DFT results

Task: estimate the HSE06 result for Zn4InGaO7 (P63/mmc).
Answer: calculated minimum direct energy gap 2.79 eV and calculated E$_{gap}$ with SO coupling 2.77 eV
When Zn4InGaO7 (amorphous) is measured, the optical gap is 2.85 eV (298 K, nominal target composition, film Zn content differs, Tauc plot).

Task: estimate the r²SCAN result for Er$_{2}$CdGe$_{2}$ (P4/mbm).
Answer: R(450 nm) 50 %, R(550 nm) 49 %, R(633 nm) 47 % and R(650 nm) 46 %